Computed values

According to GGA-PBE, HfZrPt3Ni3 in P63/mmc, No. 194 has a unit-cell edge length a of 5.566 Å and a lattice parameter c of 8.906 Å.
At the PBE+D3(BJ) level, Mo3ReS4Se4 in P3m1 (-1% biaxial strain in the (0001) plane) shows a unit-cell edge length a of 3.167 Å, a lattice parameter c of 24.84 Å, a calculated density of 7.065 g/cm^3, a mean nearest-neighbour distance of 2.435 Å, a shortest S nearest-neighbour distance of 2.364 Å and a maximum first-shell bond length around sulfur of 2.398 Å.
At the GGA-PBEsol level, Ba2La2MnO6 in I4/mmm, No. 139 (uniaxial strain ε = -0.5% along [110]) shows a unit-cell edge length a of 3.772 Å, a lattice parameter c of 25.37 Å, a calculated density of 6.472 g/cm^3, a mean nearest-neighbour distance of 2.263 Å, a shortest Mn nearest-neighbour distance of 1.886 Å and a maximum first-shell bond length around manganese of 1.886 Å.
According to GGA-PBEsol, Sb2RuAlO6 in C2/m, No. 12 has a unit-cell edge length a of 5.795 Å, a unit cell dimension b of 5.311 Å, a lattice parameter c of 7.576 Å, a calculated density of 6.668 g/cm^3, a mean nearest-neighbour distance of 1.939 Å and a lattice angle β of the conventional cell of 92.76 deg.
At the GGA-PBEsol level, Ti3NbCo12 in Cmmm, No. 65 (ε_biax = -2.25% in the (010) plane) shows a unit-cell edge length a of 6.914 Å, a unit cell dimension b of 10.17 Å, a lattice parameter c of 4.889 Å, a calculated density of 9.114 g/cm^3, a mean nearest-neighbour distance of 2.436 Å and a shortest Co nearest-neighbour distance of 2.428 Å.
At the r2SCAN meta-GGA level, ordered Ge0.25Si0.75O2 in C2, No. 5 (ε_biax = +1% in the (001) plane) shows a unit-cell edge length a of 7.139 Å, a unit cell dimension b of 7.130 Å, a lattice parameter c of 6.941 Å, a calculated density of 2.678 g/cm^3, a mean nearest-neighbour distance of 1.626 Å and a shortest Ge nearest-neighbour distance of 1.737 Å.
According to GGA-PBEsol, LaYSc2O6 in I-42m, No. 121 has a unit-cell edge length a of 5.588 Å, a lattice parameter c of 8.012 Å, a calculated density of 5.492 g/cm^3, a mean nearest-neighbour distance of 2.115 Å, a shortest O nearest-neighbour distance of 2.003 Å and a maximum first-shell bond length around oxygen of 2.079 Å.
At the r2SCAN meta-GGA level, Nb3WO8 in Cmmm (+1% biaxial strain in the (010) plane) shows a unit-cell edge length a of 7.056 Å, a unit cell dimension b of 6.991 Å, a lattice parameter c of 5.755 Å, a calculated density of 6.908 g/cm^3, a mean nearest-neighbour distance of 2.009 Å and a shortest Nb nearest-neighbour distance of 2.026 Å.